[r²SCAN+SOC] SrSnPbTe3 [Imm2, no. 44]: theoretical smallest direct gap = 0.692 eV
[HSE06] CuCdAlSe3 [Cm], on the lattice of CuCdAlS3: theoretical smallest direct gap = 1.960 eV